DFT results

According to DFT (r2SCAN), wurtzite GaN with Ca on 4.17% of the cation sites and Zr on 4.17% of the cation sites (stress-free, one quasi-random Ga44Ca2Zr2N48 cell) (remark: not checked against measurements) has a static dielectric constant perpendicular to c at fixed strain of 10.07 and a static dielectric constant parallel to c at constant strain, ε∥^S of 11.53.
According to r2SCAN+rVV10, wurtzite Al0.75Sc0.25N with Ga on 16.7% of the cation sites ((0001) film at -3% biaxial strain, one quasi-random Al28Sc12Ga8N48 cell) (remark: not checked against measurements) has a static dielectric constant perpendicular to c at fixed strain of 9.04 and a static dielectric constant parallel to c at constant strain, ε∥^S of 10.70.